1. α-tin, biaxial ε_∥ = +0.5%, (110) plane: LAK DOS within ~0.2 eV of E_F 0.039 states/eV per atom, E_strain 0.466 meV/atom, average in-plane stress (tensile positive) 0.378 GPa
2. orthorhombic Mo2Pd5Ir (Amm2), shear strain of +3.38% between the [100] and [001] directions: hybrid DFT (HSE06) DOS within ~0.2 eV of E_F 0.486 states/eV per atom, E_strain 4.235 meV/atom, σ_shear 2.752 GPa
3. TiCu3S4 (P-43m): r²SCAN+SOC (remark: doubtful: the average over energy may be far from the value at the Fermi level itself, and can even change the other way) DOS within ~0.2 eV of E_F 0.982 states/eV per atom
4. RhNiCu2 (Pmm2): PBEsol+SOC DOS within ~0.2 eV of E_F 1.205 states/eV per atom, maximum atom-resolved spin moment 0.437 μ_B, highest atom-resolved orbital moment m_L in absolute value 0.030 μ_B
5. Z phase (NbCrN): hybrid DFT (HSE06) DOS within ~0.2 eV of E_F 0.299 states/eV per atom
6. orthorhombic Nb2H (C222): SCAN DOS within ~0.2 eV of E_F 0.579 states/eV per atom, average electron speed at the Fermi level 5.016 10⁵ m/s
7. trigonal Hf2ZrSe2Te4 (P3m1): rVV10 DOS within ~0.2 eV of E_F 0.235 states/eV per atom, G_VRH 19.42 GPa, isotropic Young's modulus in the Voigt–Reuss–Hill (VRH) scheme 48.01 GPa, c11 79.02 GPa, c12 16.85 GPa, c13 13.21 GPa
8. tetragonal Sc2SbTe (P4/mmm): WC DOS within ~0.2 eV of E_F 0.507 states/eV per atom, average electron speed at the Fermi level 5.252 10⁵ m/s
9. Ti2Te (P63/mmc): SCAN DOS within ~0.2 eV of E_F 0.664 states/eV per atom
10. tetragonal NbMnRu2 (P4/mmm): optB86b-vdW DOS within ~0.2 eV of E_F 0.566 states/eV per atom, average electron speed at the Fermi level 3.761 10⁵ m/s, spin polarization near E_F 43.80 %, maximum atom-resolved spin moment 3.279 μ_B
11. orthorhombic GaAl2P3 (Immm): rSCAN DOS within ~0.2 eV of E_F 0.399 states/eV per atom
12. tetragonal Mg2CoPtCu4 (I4/mmm): MS2 (remark: not the ground state) DOS within ~0.2 eV of E_F 0.338 states/eV per atom, spin polarization near E_F -17.76 %, maximum atom-resolved spin moment 1.724 μ_B